Calculated properties

HSE06+D3(BJ) gives Mg2CdZn3O6 in R3, no. 146 (remark: doubtful: it includes the strain energy of another functional's geometry) an energy of mixing ΔE_mix (reference states: MgZnO2 and CdZnO2, both in space group P3m1) of -7.491 meV/atom.